| Compound | System | Method | Remark | ε(+3/+2) − E_VBM, a-InGa3Zn2O8 [eV] |
|---|---|---|---|---|
| N-decorated O vacancy near the interface of amorphous Al2O3 on amorphous InGa3Zn2O8 | distance from interface 1 into the amorphous Al2O3: 1.2 Å | HSE06 | one site in one model; includes a wider rearrangement of the stack; this method missed its lab check | 1.17 |